DFT results

Calculations on Cl-passivated Ge(111), one Cl per top Ge, with 7.2 nm⁻² O added by adsorption (1.25 nm² cell) with r²SCAN+rVV10 (remark: a rebuilt layer, which a real surface needn't reach; from a provisional projection) yield an initial-state average ICOHP of the back bonds to Ge left unbroken, for surface Ge that gains 1 added O neighbors of -5.23 eV and an ICOHP_avg,after of retained Ge–Ge back bonds for surface Ge coordinated by 1 added O of -5.37 eV.